DFT results

rev-vdW-DF2 run on Nb substituting for one Si atom at a depth of 1.9 Å in Si-terminated NbSi2(10-12) finished: height h of Nb above the top atoms of the bare surface = -1.90 Å, off-site relaxation distance of niobium = 0.19 Å, d_Nb–Nb (Nb atom to closest Nb) = 2.60 Å, minimum Nb–Si interatomic distance = 2.65 Å, Nb Bader charge = 0.54 e, greatest distance moved by a host atom = 0.69 Å